compound	case	theory	result
Ho:ZrO₂ in the antipolar Pbca phase, 6.25 cation% Ho, with compensating V_O on 1.56% of O sites	0 GPa, Zr₃₀Ho₂O₆₃ quasirandom supercell, single configuration	r2SCAN+rVV10	unit-cell volume per cation site 34.01 Å3
lanthanum-doped HfO₂ in the polar Pca2_1 phase, La on 6.25% of cation sites with compensating V_O on 1.56% of O sites	Hf₃₀La₂O₆₃ SQS (one configuration), (001) film strained biaxially by 0%, collective polarization reversal, anions crossing the cation planes, Pbcm-mediated	r2SCAN+rVV10	cell volume per cation at the saddle point 33.17 Å3; computed E_gap (at the transition state) 3.95 eV
Pca2₁ Hf₀.₅Zr₀.₅O₂ with 12.5% Ti on the cation sites	film orientation (001), biaxial strain 0%, one Hf₁₄Zr₁₄Ti₄O₆₄ SQS, switching path: uniform, polar ↔ spacer layer swap	r2SCAN+rVV10	cell volume per cation at the saddle point 33.05 Å3; computed E_gap (at the transition state) 3.49 eV
zb-GaN:Mg,Ge with Mg on 4.17% and Ge on 4.17% of cation sites	0 GPa, Ga₄₄Mg₂Ge₂N₄₈ quasirandom supercell, single configuration	r2SCAN+rVV10	unit-cell volume per cation site 22.70 Å3